DFT results

compound & space group & theory & formation energy [eV/atom] \\
\hline
AlPt₂IBr₆ & P-1 & r²SCAN+D4 & -0.61 \\